Simulation summary

DFT-HSE06 predicts that Mg on Al's site next to N on O's site in theta-Al2O3 in C2/m (remark: Mg_Al–N_O(+3) has rearranged away from the named sites; the host may rearrange around Mg_Al–N_O(+3); shallow levels aren't counted) has a q_max (most positive stable charge) of 3 e.

r²SCAN with HSE06 band edges predicts that O_P in orthorhombic Au₂BaP₄ in Fddd (in the growth environment that most promotes this defect) has a formation energy (charge +1, Fermi level at VBM) of 2.70 eV, a formation energy (charge 0, Fermi level at VBM) of 3.28 eV and a formation energy (charge -1, Fermi level at VBM) of 3.58 eV.

DFT-r2SCAN predicts that tetragonal Ga₄RhNi₃Y₂ (001) in P4̄m2 (outermost layer Ni, subsurface 2 Ga) has a work function of 4.20 eV.

DFT-r2SCAN predicts that trigonal TaRuSrO₆ (101̄1) in P312 (outermost layer O, subsurface O and Ru, from the bulk band edges) has a conduction band minimum below the vacuum level of 5.18 eV.

DFT-HSE06 predicts that monoclinic InFe₂O₄ (301̄) in P2/c (outermost layer O (out of InO₂), subsurface Fe, O (out of InO₂), Fe, O, InO (out of InO₂), O, Fe, O, InO (out of InO₂) and O, from the bulk band edges) has a conduction band minimum below the vacuum level of 3.59 eV.

r²SCAN+rVV10 gives orthorhombic PdK₂P₂ (110) in Cmcm (outermost layer K, subsurface P) a displacement of surface potassium atoms away from the middle of the slab of -0.17 Å.

DFT-HSE06 gives rhombohedral VNb₆Tl₂Cl₁₈ (011̄2) in R3̄ (outermost layer Tl, subsurface Cl, from the bulk band edges) a conduction band minimum below the vacuum level of 3.42 eV.

r²SCAN with HSE06 band edges gives Gd on Hf's site in monoclinic HfO2 in P21/c (remark: 4f levels left out) a (−/0) level's depth below the conduction band minimum of 4.95 eV.

r²SCAN+rVV10 gives the (0001) surface of Ge4As2Te7 in R-3m (ending in Te over As) a cleavage energy of 20.4 meV/Å² and an azimuthally averaged tensile surface stress of 0.3 N/m.

DFT-r2SCAN predicts that orthorhombic Al₃Ni₂La (100) in Cmcm (outermost layer NiAl, subsurface NiAl) has a work function of 4.44 eV.

r²SCAN with HSE06 band edges gives O_P in tetragonal CdBeGe₂P₄ in I4̄ a number of unpaired electrons in the +1 charge state of 0.00, a number of unpaired electrons in the 0 charge state of 1 and a number of unpaired electrons in the -1 charge state of 0.00.

DFT-r2SCAN gives tetragonal YSi₃ (001) in I4/mmm (outermost layer a half layer of Y, subsurface Y) a surface energy per unit area of 1.13 J/m^2.

r²SCAN+rVV10 with HSE06 band edges gives Sr_Ag in hexagonal AgBaSb in P6₃/mmc (in the growth environment that most promotes this defect) a formation energy (E_F = E_g/2) of 1.49 eV.

r²SCAN+rVV10 with HSE06 band edges gives O_As in chalcopyrite SnMgAs₂ in I4̄2d (in the growth environment that most promotes this defect) a formation energy (E_F = E_g/2) of 2.78 eV.

r²SCAN+rVV10 gives the (201) surface of AsTeSe4 in C2/m (ending in half a plane of Se over Te) a work function of 4.95 eV.

DFT-r2SCAN gives the (10-10) surface of DyPtP in P-6m2 (ending in Pt over Dy) a work function of 4.42 eV.

DFT-r2SCAN gives the (010) surface of Y3Pd3InAl2 in Amm2 (ending in half a plane of YPdIn over Al) a surface energy per unit area of 1.47 J/m^2.

r²SCAN with HSE06 band edges predicts that C_Si in cubic HfRu₂Si in Fm3̄m (remark: further charges may be stable) has a (2−/0) level relative to the valence band maximum of 0.38 eV and a (2−/0) level's depth below the conduction band minimum of 0.46 eV.

DFT-r2SCAN predicts that monoclinic Sc₃YO₆ (101̄) in P2₁/m (outermost layer ScO, subsurface O, from the bulk band edges) has an ionization potential of 6.95 eV.

r²SCAN with HSE06 band edges predicts that Hᵢ in bytízite (Cu₃SbSe₃) (in the growth environment that most promotes this defect) has a formation energy (E_F = E_g/2) of 1.54 eV.

DFT-HSE06 predicts that monoclinic W₃Ba₂O₁₀ (100) in C2/m (outermost layer a half layer of O, subsurface O, from the bulk band edges) has a conduction band minimum below the vacuum level of 3.32 eV.

r²SCAN with HSE06 band edges predicts that Mn_Mg in triclinic MgMoO₄·H₂O in P1̄ has a ZPL energy for electron capture by the +1 charge state of 3.08 eV, a lattice reorganization energy λ (e⁻ capture, initial q = +1) of 1.17 eV, an average phonon energy ⟨ħω⟩ for electron trapping at a defect of charge +1 of 78 meV, a lower-bound estimate of the Huang–Rhys parameter S for electron trapping in charge state +1 of 15.1, a classical barrier for nonradiative electron capture in the +1 charge state of 0.78 eV and a photoluminescence peak energy for radiative recombination of a conduction-band electron with the defect in charge state +1 of 1.91 eV.

DFT-r2SCAN predicts that triclinic CaH₄As₂O₈ (11̄0) in P1̄ (outermost layer H, subsurface O) has a surface energy per unit area of 0.41 J/m^2.

DD-RSH-CAM gives V_O in h-InYO₃ (Wyckoff position 6c at (0.31, 0, 0.1)) (remark: further charges may be stable) a PL band width W(300 K) for hole capture by the +1 state of 0.65 eV.

r²SCAN+U predicts that orthorhombic CrMnCuO₄ in Imma has a saturation magnetization of 0.97 T and a spin polarisation at the Fermi level of 100 %.

r²SCAN with HSE06 band edges predicts that V on Sn's site in K4SnO4 in P-1 (remark: further charges may be stable; Its formation energy is below zero at every Fermi level, so either the crystal takes up this defect in bulk, or a competing phase that would limit it isn't listed) has a (0/+) level relative to the valence band maximum of 3.02 eV and a (0/+) level's depth below the conduction band minimum of 0.99 eV.

DFT-r2SCAN gives tetragonal SnBe₂SiP₄ (101) in I4̄ (outermost layer Be, subsurface P and Sn, from the bulk band edges) an ionization potential of 5.30 eV.

r²SCAN+U gives trigonal NiMnSe₂O₈ (0001) in P3̄m1 (outermost layer O, subsurface a half layer of Mn and Se) a m_loc of the uppermost Mn sites of 4.06 μB and a m_loc of the uppermost Ni sites of 1.72 μB.

DFT-r2SCAN predicts that cubic Laves phase Al₂Lu (100) (outermost layer Lu, subsurface 2 Al) has a work function of 3.11 eV.

r²SCAN with HSE06 band edges predicts that P vacancy in zinc-blende AlP in F-43m has a (2+/3+) level relative to the valence band maximum of 0.45 eV, a (2+/3+) level's depth below the conduction band minimum of 1.84 eV, a (+/2+) level relative to the valence band maximum of 0.45 eV, a (+/2+) level's depth below the conduction band minimum of 1.84 eV, a (0/+) level relative to the valence band maximum of 1.80 eV and a (0/+) level's depth below the conduction band minimum of 0.49 eV.

DFT-r2SCAN gives a self-trapped hole (STH) in orthorhombic WMg₃N₄ in Pmn2₁ a polaron binding energy of 0.12 eV, a trap level above the valence band edge of 0.60 eV and a structural distortion energy ΔE_dist of 0.48 eV.

r²SCAN with HSE06 band edges predicts that W_Ta in orthorhombic TaRhSr₄O₈ in Cmmm has a number of unpaired electrons in the +1 charge state of 0.00, a number of unpaired electrons in the 0 charge state of 1 and a number of unpaired electrons in the -1 charge state of 2.